Computed values

| Compound | Case | Functional | Remark | Result |
|---|---|---|---|---|
| amorphous Ga-Zn-O with Ga:Zn = 1:1 | O atom (bonded to 2 Ga and 1 Zn at 1.84 to 1.97 Å) (the lower in coupling of 2 such), defect-free, quenched sample 5 | LAK on r2SCAN geometries | such values missed their lab check; a learned potential made the glass | ¹⁷O C_Q 4.47 MHz |
| amorphous Ga-Zn oxide (Ga:Zn = 1:2) | O atom (bonded to 1 Ga and 3 Zn; 3.47 Å from the defect) at an O vacancy holding two H (charge +2; as one H on metal and a hydroxyl; the missing O was bonded to 2 Ga and 1 Zn; nearest metals Ga at 1.9 Å, Ga at 1.9 Å, Ga at 2.9 Å, Zn at 3.0 Å and Zn at 3.3 Å) | LAK on r2SCAN geometries | such values missed their lab check; a learned potential made the glass; the sign means little, as η is near 1 | ¹⁷O C_Q -1.79 MHz |
| amorphous In-Ga-O with In:Ga = 1:1 | O atom (bonded to 2 In and 1 Ga; 2.90 Å from the defect) at an O vacancy holding one H (charge +1; as H on metal; the missing O was bonded to 2 In and 2 Ga; nearest metals Ga at 2.1 Å, In at 2.2 Å, Ga at 2.4 Å, In at 2.9 Å and In at 3.4 Å) | LAK on r2SCAN geometries | such values missed their lab check; a learned potential made the glass; the structure isn't a minimum in HSE06 | ¹⁷O C_Q 5.40 MHz |
| amorphous Ga-Zn-O with Ga:Zn = 5:1 | O atom (bonded to 2 Ga and 1 Zn; 2.63 Å from the defect) at an O vacancy (charge 0; the missing O was bonded to 2 Ga and 1 Zn; nearest metals Ga at 1.4 Å, Ga at 1.6 Å, Zn at 2.3 Å, Ga at 2.8 Å and Ga at 3.2 Å) | r²SCAN | such values missed their lab check; a learned potential made the glass | ¹⁷O C_Q 5.83 MHz; asymmetry parameter η of the electric field gradient tensor 0.56 |
| amorphous Ga-Zn-O with Ga:Zn = 1:5 | O atom (bonded to 4 Zn; 3.72 Å from the defect) (the higher in coupling of 2 such) at an O vacancy (charge +2; the missing O was bonded to 2 Ga and 1 Zn; nearest metals Ga at 2.1 Å, Zn at 2.6 Å, Zn at 3.0 Å, Ga at 3.3 Å and Zn at 3.4 Å) | HSE06 on r2SCAN geometries | such values missed their lab check; a learned potential made the glass; the sign means little, as η is near 1 | ¹⁷O C_Q 2.68 MHz |
| amorphous In-Ga-Zn oxide (In:Ga:Zn = 1:4:1) | O atom (bonded to 2 In and 2 Ga; to 1 In and 2 Ga without the defect; 3.11 Å from the defect) at interstitial H (charge -1; as H on metal; nearest metals Ga at 1.8 Å, In at 1.9 Å, Ga at 2.8 Å, Ga at 3.0 Å and Zn at 3.2 Å) | LAK on r2SCAN geometries | such values missed their lab check; a learned potential made the glass; usually not the lowest form at this charge | ¹⁷O C_Q 2.90 MHz |
| amorphous In-Zn-O with In:Zn = 1:5 | O atom (bonded to 4 Zn; 3.30 Å from the defect) at an O vacancy with one H 3.5 Å away (charge -1; as H on metal; the missing O was bonded to 1 In and 3 Zn; the metals nearest to the vacant site are In at 1.6 Å, Zn at 1.9 Å, Zn at 2.6 Å, Zn at 2.6 Å and Zn at 3.0 Å) | HSE06 on r2SCAN geometries | such values missed their lab check; a learned potential made the glass; metals trap two of the electrons, and in HSE06 such forms are almost never as stable as charge +1; includes a lasting rearrangement of the glass | ¹⁷O C_Q 2.97 MHz |
| amorphous In-Ga-O with In:Ga = 1:5 | O atom (bonded to 1 In and 2 Ga at 1.83 to 2.43 Å), defect-free, quenched sample 6 | LAK on r2SCAN geometries | such values missed their lab check; a learned potential made the glass | ¹⁷O C_Q 4.14 MHz |
| amorphous In-Zn-O with In:Zn = 5:1 | O atom (bonded to 4 In; 3.70 Å from the defect) at an O vacancy holding two H (charge 0; as two H on metals; the missing O was bonded to 3 In; nearest metals In at 2.0 Å, In at 2.1 Å, In at 2.2 Å, In at 3.3 Å and Zn at 3.3 Å) | LAK on r2SCAN geometries | such values missed their lab check; a learned potential made the glass | ¹⁷O C_Q 2.00 MHz |
| non-crystalline In–Ga–Zn oxide with [In]:[Ga]:[Zn] = 3:2:1 | O atom (bonded to 3 In; 3.23 Å from the defect) at interstitial H (charge +1; as a hydroxyl; nearest metals Ga at 2.4 Å, Zn at 2.7 Å, In at 2.7 Å, Ga at 2.8 Å and In at 3.2 Å) | r²SCAN | such values missed their lab check; a learned potential made the glass | ¹⁷O C_Q 4.41 MHz; asymmetry parameter η of the electric field gradient tensor 0.16 |
| a-InGaZnO₄ (low density, 4.75 g/cc) | O atom (bonded to 2 In and 2 Zn; 2.85 Å from the defect) at an O vacancy holding two H (charge 0; as two H on metals; the missing O was bonded to 2 In, 1 Ga and 1 Zn; nearest metals In at 2.0 Å, Ga at 2.3 Å, Zn at 2.6 Å, In at 2.6 Å and Zn at 3.5 Å) | HSE06 on r2SCAN geometries | such values missed their lab check; a learned potential made the glass; includes a lasting rearrangement of the glass; the sign means little, as η is near 1 | ¹⁷O C_Q -1.97 MHz |
| non-crystalline In–Ga–Zn oxide with [In]:[Ga]:[Zn] = 1:2:1 | O atom (bonded to 1 In, 1 Ga and 1 Zn; 3.04 Å from the defect) at an O vacancy holding one H (charge +1; as H on metal; the missing O was bonded to 1 In and 2 Ga; nearest metals Ga at 1.9 Å, In at 2.1 Å, Ga at 2.4 Å, Zn at 2.8 Å and In at 3.6 Å) | LAK on r2SCAN geometries | such values missed their lab check; a learned potential made the glass | ¹⁷O C_Q 5.67 MHz |
| amorphous In-Ga-O with In:Ga = 2:1 | O atom (bonded to 1 In and 2 Ga at 1.87 to 2.17 Å), defect-free, quenched sample 4 | LAK on r2SCAN geometries | such values missed their lab check; a learned potential made the glass | ¹⁷O C_Q 4.57 MHz |
| amorphous In-Zn-O with In:Zn = 2:1 | O atom (bonded to 2 In and 3 Zn; 3.08 Å from the defect) at an O vacancy with one H 4.4 Å away (charge -1; as H on metal; the missing O was bonded to 2 In and 2 Zn; the metals nearest to the vacant site are In at 1.8 Å, In at 2.0 Å, Zn at 2.2 Å, Zn at 3.2 Å and In at 3.5 Å) | LAK on r2SCAN geometries | such values missed their lab check; a learned potential made the glass; the structure isn't a minimum in HSE06; it may ionize in a larger cell; metals trap two of the electrons, and in HSE06 such forms are almost never as stable as charge +1; the sign means little, as η is near 1 | ¹⁷O C_Q 1.75 MHz |
| amorphous In-Zn-O with In:Zn = 1:3 | O atom (bonded to 1 In and 3 Zn; 3.54 Å from the defect) at interstitial H (charge -1; as H on metal; nearest metals Zn at 1.6 Å, Zn at 1.7 Å, Zn at 2.8 Å, Zn at 3.1 Å and Zn at 3.2 Å) | HSE06 on r2SCAN geometries | such values missed their lab check; a learned potential made the glass; usually not the lowest form at this charge; includes a lasting rearrangement of the glass | ¹⁷O C_Q 2.68 MHz |
| non-crystalline In₂O₃ | O atom (bonded to 3 In at 2.05 to 2.09 Å), defect-free, quenched sample 6 | LAK on r2SCAN geometries | such values missed their lab check; a learned potential made the glass | ¹⁷O C_Q 4.14 MHz |
| amorphous In-Ga-Zn oxide (In:Ga:Zn = 1:3:6) | O atom (bonded to 1 Ga and 3 Zn; 3.25 Å from the defect) at an O vacancy (charge 0; the missing O was bonded to 2 Ga and 2 Zn; nearest metals Ga at 1.5 Å, Zn at 1.6 Å, Zn at 2.3 Å, Ga at 2.7 Å and Ga at 3.5 Å) | HSE06 on r2SCAN geometries | such values missed their lab check; a learned potential made the glass | ¹⁷O C_Q 4.15 MHz |
| amorphous Ga-Zn oxide (Ga:Zn = 2:1) | O atom (bonded to 1 Ga and 2 Zn; 3.09 Å from the defect) at an O vacancy (charge 0; the missing O was bonded to 2 Ga and 2 Zn; nearest metals Zn at 1.6 Å, Zn at 1.6 Å, Ga at 1.9 Å, Ga at 2.5 Å and Ga at 3.5 Å) | r²SCAN | such values missed their lab check; a learned potential made the glass | ¹⁷O C_Q 5.38 MHz; asymmetry parameter η of the electric field gradient tensor 0.68 |
| amorphous In-Zn-O with In:Zn = 1:2 | O atom (bonded to 3 In and 1 Zn; 3.25 Å from the defect) at interstitial H (charge +1; as a hydroxyl; nearest metals Zn at 2.4 Å, Zn at 2.4 Å, Zn at 2.5 Å, Zn at 2.6 Å and In at 2.8 Å) | LAK on r2SCAN geometries | such values missed their lab check; a learned potential made the glass | ¹⁷O C_Q -2.09 MHz |
| non-crystalline In–Ga–Zn oxide with [In]:[Ga]:[Zn] = 4:1:1 | O atom (bonded to 3 In; 3.33 Å from the defect) at interstitial H (charge -1; as H on metal; nearest metals Zn at 1.6 Å, In at 1.9 Å, Ga at 2.8 Å, In at 2.9 Å and Ga at 3.0 Å) | HSE06 on r2SCAN geometries | such values missed their lab check; a learned potential made the glass; usually not the lowest form at this charge; includes a lasting rearrangement of the glass | ¹⁷O C_Q 3.74 MHz |
| amorphous In-Ga-Zn oxide (In:Ga:Zn = 3:1:1) | O atom (bonded to 2 In and 2 Ga; 3.68 Å from the defect) at interstitial H (charge +1; as a hydroxyl; nearest metals Ga at 2.4 Å, In at 2.6 Å, In at 2.7 Å, Zn at 2.8 Å and In at 3.0 Å) | LAK on r2SCAN geometries | such values missed their lab check; a learned potential made the glass | ¹⁷O C_Q 2.60 MHz |
| non-crystalline In–Ga–Zn oxide with [In]:[Ga]:[Zn] = 2:3:1 | O atom (bonded to 2 In, 1 Ga and 1 Zn; 2.82 Å from the defect) at an O vacancy holding one H (charge +1; as H on metal; the missing O was bonded to 2 In and 2 Ga; nearest metals In at 2.1 Å, Ga at 2.2 Å, Ga at 2.4 Å, In at 2.5 Å and Zn at 2.9 Å) | r²SCAN | such values missed their lab check; a learned potential made the glass | ¹⁷O C_Q 2.84 MHz; asymmetry parameter η of the electric field gradient tensor 0.38 |
| non-crystalline In–Ga–Zn oxide with [In]:[Ga]:[Zn] = 10:1:1 | O atom (bonded to 4 In; 3.50 Å from the defect) at interstitial H (charge -1; as H on metal; nearest metals In at 1.9 Å, In at 2.2 Å, Ga at 2.9 Å, Zn at 2.9 Å and In at 3.1 Å) | HSE06 on r2SCAN geometries | such values missed their lab check; a learned potential made the glass; usually not the lowest form at this charge; the sign means little, as η is near 1 | ¹⁷O C_Q 2.41 MHz |
| amorphous In-Ga-O with In:Ga = 1:2 | O atom (bonded to 2 In and 2 Ga; 3.83 Å from the defect) at an O vacancy (charge 0; the missing O was bonded to 3 In and 1 Ga; nearest metals Ga at 1.8 Å, In at 2.0 Å, In at 2.0 Å, In at 2.8 Å and In at 3.6 Å) | r²SCAN | such values missed their lab check; a learned potential made the glass | ¹⁷O C_Q 3.77 MHz; asymmetry parameter η of the electric field gradient tensor 0.64 |